PET-OMat-S (machine-learned potential) run on ZrTi₂Si₂ in P4/mbm, [001] axis strained uniaxially by -3% finished: strain energy = 6.081 meV/atom, longitudinal stress in uniaxial tension (+) or compression (−) = -4.065 GPa
PET-OMat-S (machine-learned potential) run on RbPrS2 in R-3m, +0.75% biaxial strain in the (0001) plane finished: strain energy = 0.902 meV/atom, average in-plane stress (tensile positive) = 0.632 GPa
r²SCAN run on SnInO₄ in I4̄m2, -3.6% biaxial strain in (110), no Poisson relaxation (remark: doubtful) finished: strain energy = 34.44 meV/atom
r2SCAN+D3(BJ) run on In₇GaTe₃Se₅ in P3m1, biaxial ε∥ = +3%, (0001) plane finished: strain energy = 12.49 meV/atom, average in-plane stress (tensile positive) = 2.035 GPa
MACE-MPA-0 (machine-learned potential) run on MgBeSi₂As₄ in I4̄, biaxial ε∥ = -2%, (001) plane finished: strain energy = 4.819 meV/atom, average in-plane stress (tensile positive) = -1.768 GPa
SevenNet-0 (machine-learned potential) run on Nb₃Si₅C₈ in P3m1, [11̄00] axis strained uniaxially by +1.2% finished: strain energy = 1.125 meV/atom, longitudinal stress in uniaxial tension (+) or compression (−) = 2.592 GPa
PET-MAD-S 1.6 (machine-learned potential) run on Ca₃ScAu₄ in P4/mmm, biaxial ε∥ = -3%, (001) plane finished: strain energy = 12.47 meV/atom, average in-plane stress (tensile positive) = -2.967 GPa
PET-MAD-S 1.6 (machine-learned potential) run on PtN2 in Pa-3, -0.8% biaxial strain in the (001) plane finished: strain energy = 2.949 meV/atom, average in-plane stress (tensile positive) = -6.383 GPa